Computed values

orthorhombic ordered Mg$_{0.5}$Zn$_{0.5}$O (Pmc2$_1$), N$_\text{i}$, alloy with an ordered atomic arrangement by G0W0@r2SCAN + r2SCAN relaxation energies (remark: a lower state may be missing; the host's gap may be too narrow; not converged with the cell's size; not checked against measurements) => E(0/-) - E$_{VBM}$ 3.91 eV
anatase TiO$_2$, Ni$_\text{Ti}$, total magnetic moment 1 μB for q = +1 and 0 μB for q = 0 by DFT-HSE06 (remark: the same atoms are lower as another defect; a lower electronic state was found; such energies were too low in their lab check) => vertical photoluminescence energy for electron capture at charge +1 1.48 eV
Ge, Cd$_\text{Ge}$, ground-state configuration in each charge state by DFT-HSE06 => relaxation volume in charge state -2 with the Fermi level at the valence band maximum 13.1 Å^3, relaxation volume in charge state -2 with the Fermi level at the conduction band minimum -3.1 Å^3, gradient of formation energy against tensile biaxial strain, (001) plane, charge -2, p-type limit (E$_F$ at VBM) -77 meV/%, dE^f/dε under [110] uniaxial tension, charge state -2, E$_F$ = E$_V$ -38 meV/%
pristine copper (110) substrate, surface Cu atom (bonded to 7 Cu, and to C of the adsorbate; 0.1 Å above the adsorbate-free surface's top heavy atom) beside the adsorbed product of the step AlMe3 → AlMe2* + Me*, surface coverage 0.93 nm⁻² by PBEsol ΔSCF on r2SCAN+rVV10 geometries (remark: its lab check passed, but had no case like this; the product may have lower forms) => Cu 2p3/2 BE (vs. E$_F$, one-point calibration to experiment) 932.54 eV, ΔBE(Cu 2p3/2) vs. the substrate peak -0.27 eV